First-principles data

Q: What does rev-vdW-DF2 give for the band of the Ga-O stretch of OH bonded to Ga and Hf (mixed with the Hf-O stretch of OH bonded to Ga and Hf; one mode per cell) at the reacting site after the step O-HfCl3* + H2O → O-HfCl2(OH)* + HCl (earlier: HfCl4 binds at O-H and loses Cl as HCl) on amorphous InGaZnO4 with 6.9 OH per nm² (1.2 nm² cell) (remark: one small patch, and a learned potential made the glass; other bonds also changed, which the equation doesn't show; the product may have lower forms)?
A: The average interatomic distance in the bonds that stretch is 2.001 Å.

Q: What does RPBE//r2SCAN+rVV10 give for the reaction O-Ta(NMe2)4* + N2H4 → O-Ta(NMe2)3(NHNH2)* + HNMe2 (co-reactant's ligand exchange; following O-H* + Ta(NMe2)5 → O-Ta(NMe2)4* + HNMe2; the grafted Ta is bonded to one O of the surface) on α-cristobalite SiO₂(101) with a single-silanol surface concentration of 4.9 × 10¹⁴ cm⁻² (lateral cell size 1.63 nm²) (remark: not checked against measurements)?
A: The adsorption energy E_ads of the reactant (negative = exothermic) is 0.09 eV, the final-state energy with the by-product desorbed, referenced to the isolated reactants is -0.50 eV, the energy of the separated products relative to the separated reactants for the best site identified is -0.88 eV, the pre-desorption reaction energy E_rxn (vs. separated reactants) is -0.28 eV and the energy of desorption of the volatile reaction product is -0.22 eV.

Task: estimate the HSE06 result for the Si_C-Oᵢ associate in 4H-carborundum (P6₃mc) (hexagonal C site, spin moment 1 μB in charge state -1 and 0 μB in charge state -2) (remark: one charge is never the lowest (negative U)).
Answer: (-1/-2) CTL above the VBM 2.36 eV and (-1/-2) CTL below the CBM 0.78 eV

Task: estimate the B2GP-PLYP-D3(BJ)//ωB97X-D3(BJ) result for the gas-phase ion-pair formation e⁻ + Hf(OMe)3(OSiMe3) → Hf(OMe)2(OSiMe3)⁺ (rearranged) + OCH3⁻ + e⁻ (remark: not checked against measurements).
Answer: reaction threshold energy from thermochemistry at 0 K 9.24 eV

Task: estimate the one-shot HSE06 on r2SCAN+rVV10 orbitals and geometries result for a free-standing (10-10) film of 9 cation layers cut from α (corundum, R-3c) Ga2O3 (indexed on a 5.0 × 5.0 × 13.4 Å cell, bare) (remark: not checked against measurements).
Answer: surface energy per unit area (mean of both faces) 1.57 J/m^2, energy above bulk β (C2/m) 438.1 meV per cation and relative energy of the source crystal with respect to bulk monoclinic β (C2/m) 72.4 meV per cation

Q: What does r2SCAN give for an O atom (bonded to 4 In; 2.59 Å from the defect) at an O vacancy holding two H (charge 0; as two H on metals; the missing O was bonded to 4 In; nearest metals In at 2.2 Å, In at 2.2 Å, In at 2.3 Å, In at 2.4 Å and Ga at 3.7 Å) in amorphous indium gallium oxide with an atomic In:Ga ratio of 2:1 (remark: not checked against measurements; a learned potential made the glass; with the core hole its sign may differ)?
A: The O 1s BE shift (initial state only) vs. mean O BE of the defect-free film is -0.30 eV and the initial-state contribution to the O 1s binding energy shift, referenced to the same atom with no defect present is -0.03 eV.

Q: What does harmonic transition-state theory on RPBE//rev-vdW-DF2 give for the reaction O2* → 2 O* on Ir(211) precovered with 1.6 (EtCp) per nm² (1.82 nm² cell) (remark: no saddle was found on the path; may be too fast, as any rise to the separated fragments isn't counted)?
A: The common logarithm of the rate constant of the back reaction in s⁻¹ per site, at 300 °C and unit coverages is -11.5.

Task: estimate the binary-encounter-Bethe (BEB) theory on G0W0 levels//ωB97X-D3(BJ) result for gaseous Mo(CO)5(NMe3) (name: pentacarbonyl(trimethylamine)molybdenum) (remark: not checked against measurements).
Answer: Maxwell-averaged electron ionisation rate coefficient ⟨σv⟩ at Te = 2 eV 1.6e-15 m³/s, Maxwell-averaged electron ionisation rate coefficient ⟨σv⟩ at Te = 3 eV 8.8e-15 m³/s, Maxwell-averaged electron ionisation rate coefficient ⟨σv⟩ at Te = 5 eV 4.6e-14 m³/s and Maxwell-averaged electron ionisation rate coefficient ⟨σv⟩ at Te = 10 eV 2.2e-13 m³/s